DFT results

triclinic C26H24Cl2FeN8O10S2 (P-1) by r2SCAN+rVV10 → ⟨V_Bader⟩(Cl) 5.4 Å³
tetragonal Ti2MoNi (P4/mmm) by DFT-r2SCAN → ⟨V_Bader⟩(Ti) 10.2 Å³, ⟨V_Bader⟩(Mo) 20.1 Å³, ⟨V_Bader⟩(Ni) 17.3 Å³
cubic Cs3TbF6 (Fm-3m) by DFT-r2SCAN → ⟨V_Bader⟩(Cs) 38.5 Å³, ⟨V_Bader⟩(Tb) 13.7 Å³, ⟨V_Bader⟩(F) 19.3 Å³
AgRhSe2 (R-3m) by DFT-r2SCAN → ⟨V_Bader⟩(Ag) 27.7 Å³, ⟨V_Bader⟩(Rh) 15.4 Å³, ⟨V_Bader⟩(Se) 23.1 Å³